Calculated properties

Within optB88-vdW, rhombohedral CHfNV [R3m] is found to have a N(E) within ~0.2 eV of E_F of 0.472 states/eV per atom and a mean magnitude of the group velocity on the Fermi surface of 3.837 10⁵ m/s.
tetragonal CuHfPSi [P4/nmm] was studied in GAM, where its N(E) within ~0.2 eV of E_F equals 0.156 states/eV per atom, its G_H equals 129.9 GPa, its Hill Young's modulus E_H equals 307.8 GPa, its second-order elastic constant C11 equals 310.1 GPa, its second-order elastic constant C12 equals 131.2 GPa and its second-order elastic constant C13 equals 91.80 GPa.
Ca2LiGa3Al4 [P-4m2] was studied in DFT-PBEsol, where its N(E) within ~0.2 eV of E_F equals 0.229 states/eV per atom.
Within DFT-PBEsol, orthorhombic ordered Ta0.5Nb0.5Mo [Pmmm] (-3% biaxial strain parallel to (010), zero out-of-plane strain) is found to have a N(E) within ~0.2 eV of E_F of 0.588 states/eV per atom, a mean magnitude of the group velocity on the Fermi surface of 7.624 10⁵ m/s, an elastic strain energy of 51.26 meV atom⁻¹ and an average of the two in-plane principal stresses (tension taken as positive) of -18.21 GPa.
tetragonal Au4Ca3Nb [P4/mmm] was studied in DFT-r2SCAN, where its N(E) within ~0.2 eV of E_F equals 0.790 states/eV per atom, its G_H equals 19.09 GPa, its Hill Young's modulus E_H equals 52.70 GPa, its second-order elastic constant C11 equals 84.45 GPa, its second-order elastic constant C12 equals 70.81 GPa and its second-order elastic constant C13 equals 59.98 GPa.
tetragonal CoNi2PtW2 [P4mm] was studied in LAK, where its N(E) within ~0.2 eV of E_F equals 0.703 states/eV per atom, its spin polarization around the Fermi energy equals -15.41 % and its maximum site-projected spin moment equals 1.883 Bohr magnetons.
Within OFR2, orthorhombic Co2Ni4PdRu [Pmmm] is found to have a N(E) within ~0.2 eV of E_F of 1.289 states/eV per atom, a spin polarization around the Fermi energy of -28.26 % and a maximum site-projected spin moment of 1.670 Bohr magnetons.
tetragonal AuCo2CuPt4 [P4mm] (+3% biaxial strain parallel to (110), zero out-of-plane strain) was studied in DFT-HSE06, where its N(E) within ~0.2 eV of E_F equals 0.347 states/eV per atom, its spin polarization around the Fermi energy equals -22.78 % and its maximum site-projected spin moment equals 2.481 Bohr magnetons.